1. monoclinic ScIn₂Al₂N₅ [Cm, monoclinic]: PET-MAD-S 1.6+D3(BJ) (machine-learned potential) bulk elastic modulus 167 GPa
2. tetragonal Pd₄AuZn₅ [P4/mmm, tetragonal]: PBEsol bulk elastic modulus 160 GPa
3. Sr4SbAsBr2 [I-4m2]: vdW-DF2 bulk elastic modulus 29 GPa
4. monoclinic Ca₃Bi₃As₂PS₃ [Cm, monoclinic]: MACE-MPA-0 (machine-learned potential) bulk elastic modulus 49 GPa
5. rhombohedral Ba₃Be₃AsP₂H₃ [R3, rhombohedral]: r²SCAN bulk elastic modulus 60 GPa
6. triclinic RbAg₃Br₆ [P1, triclinic]: PBEsol bulk elastic modulus 14 GPa
7. trigonal Cd₅HgSe₆ [P31m, trigonal]: PBEsol bulk elastic modulus 52 GPa
8. tetragonal RbAuO [I4/mmm, tetragonal]: optB88-vdW bulk elastic modulus 37 GPa
9. orthorhombic CsNa₂TaSe₂S₂ [Fmm2, orthorhombic]: MACE-MPA-0 (machine-learned potential) bulk elastic modulus 16 GPa
10. Cd3HgZn2Te6 [P3m1]: PET-OMat-S (machine-learned potential) bulk elastic modulus 36 GPa
11. tetragonal Mg₂SnSiN₄ [I4̄2m, tetragonal]: PBEsol bulk elastic modulus 157 GPa
12. W2IrPt [P4/mmm]: PET-OMat-S (machine-learned potential) bulk elastic modulus 299 GPa